Simulation summary

Q: What does r2SCAN+rVV10 give for I4/mmm Ba3In2O6(001) on P63/mmc LaSeF(10-14), fit 2?
A: The interface separation energy is 0.992 J/m², the smallest cross-interface atomic separation is 2.29 Å and the dipole potential step across the interface is -1.61 eV.

Q: What does r2SCAN+rVV10 give for YPd3(100) (Pm-3m) grown on TiN(100) (Fm-3m)?
A: The interface separation energy is 2.79 J/m², the smallest cross-interface atomic separation is 2.15 Å and the Φ(YPd3) − Φ(TiN) is 2.02 eV.

Task: estimate the r2SCAN+rVV10 result for P42/mnm IrO2(100) on Fddd TiSi2(010).
Answer: interface separation energy 4.15 J/m², smallest cross-interface atomic separation 1.68 Å and Φ(IrO2) − Φ(TiSi2) 1.86 eV

Task: estimate the r2SCAN+rVV10 result for Na2O(111) (Fm-3m) grown on Ge(111) (Fd-3m).
Answer: interface separation energy 0.631 J/m², smallest cross-interface atomic separation 3.01 Å and dipole potential step across the interface -2.64 eV

Q: What does r2SCAN+rVV10 give for R-3m Ge4As2Te7(0001) on R-3m Bi2Te2Se(0001), fit 2?
A: The interface separation energy is 0.246 J/m² and the smallest cross-interface atomic separation is 3.64 Å.

Task: estimate the r2SCAN+rVV10 result for Mo2N(001) (I41/amd) grown on CoB(110) (Pnma).
Answer: interface separation energy 3.72 J/m², smallest cross-interface atomic separation 1.54 Å and Φ(Mo2N) − Φ(CoB) -1.51 eV

Q: What does r2SCAN+rVV10 give for SrSn(001) (Cmcm) grown on PbS(110) (Fm-3m) (remark: this method failed a lab check: work of separation)?
A: The interface separation energy is 1.07 J/m².

Q: What does r2SCAN+rVV10 give for F-43m ZnTe(100) on I-42m Cu2ZnSiTe4(001)?
A: The interface separation energy is 1.02 J/m², the smallest cross-interface atomic separation is 2.53 Å and the dipole potential step across the interface is 0.669 eV.